Calculated properties

crystal, space group, case, functional, remark, result
Na3Ba3AsSb2, P-62m, "neutral Sb vacancy, 27-atom cell, from the pure elements", PBEsol, -, formation energy 3.50 eV
D03 Fe3Ga, -, "Hg substitutional on Ga (HgGa), dopant: Hg, 25%", LDA (VWN), "doubtful: the average over energy may be far from the value at the Fermi level itself, and can even change the other way", "near-Fermi-level density of states (DOS, window half-width ≈ 0.4 eV) 1.032 states/eV per atom; spin polarisation of the electronic states near the Fermi level -26.68 %"
Zn3Se2Te, C222, "In substituting for Zn (next to 3 Se and 1 Te), 1 in 12", HLE17, -, calculated max. energy gap near E_F 1.250 eV; calculated occupied-unoccupied gap 0.000 eV
(010)-oriented ordered GaP0.5As0.5 surface, P2_1/m, 17.6-Å-thick slab, MS-B86bl, doubtful: it includes the strain energy of another functional's geometry, specific surface energy 0.69 J/m^2
Nb2WSi6, C222, "neutral Nb-on-W antisite, 36-atom cell, from the pure elements", rev-vdW-DF2, doubtful: it includes the strain energy of another functional's geometry, formation energy -0.75 eV
SrRuSi3, I4mm, -, PET-OMAD-S (machine-learned potential), without LO-TO splitting, top zone-centre optical mode 351 1/cm
La6SiP2Se3, C2/m, "neutral P vacancy, 36-atom cell", HSE06, -, "near-Fermi-level density of states (DOS, window half-width ≈ 0.4 eV) 0.313 states/eV per atom"
ordered Zr0.8Ti0.2C, R-3m, "neutral Ti antisite on the Zr site (TiZr) (site 1 of 2), 30-atom supercell", r²SCAN, -, mean radial shift ⟨Δr⟩ of the defect's first neighbours (negative if inward) -0.058 angstrom; largest host-atom relaxation distance 0.064 angstrom
TiPt3Te8, P-3m1, -, HSE06+D3(BJ), -, "near-Fermi-level density of states (DOS, window half-width ≈ 0.4 eV) 0.370 states/eV per atom"
La4CSe3, P2/c, "neutral La vacancy (VLa) (next to 2 C and 4 Se), 32-atom supercell, elemental reference states", r2SCAN+D3(BJ)-ATM, doubtful: it includes the strain energy of another functional's geometry, formation energy 3.12 eV
TaW3Se6Te2, P3m1, "As substituting for Se (site 6 of 6), 1 in 18", HSE06+D3(BJ), -, "near-Fermi-level density of states (DOS, window half-width ≈ 0.4 eV) 0.269 states/eV per atom"
CaBiSbO4, C2/m, -, optB88-vdW, doubtful: it includes the strain energy of another functional's geometry, E_form -1.93 eV atom⁻¹
In3Sb2, P-3m1, -, r2SCAN+SOC, -, average volume per atom 31.1 Å³/atom
ordered Ta0.75Nb0.25W, Pmmm, -, HISS, -, "near-Fermi-level density of states (DOS, window half-width ≈ 0.4 eV) 0.641 states/eV per atom"
Fe2Rh8PtAuGa4, I4/mmm, -, HSE12s, doubtful: it relaxed to a cell whose proportions differ from the given one's by over 8%, average volume per atom 14.0 Å³/atom
Sc3P2, Pnma, -, MS-PBEl, -, "near-Fermi-level density of states (DOS, window half-width ≈ 0.4 eV) 0.668 states/eV per atom"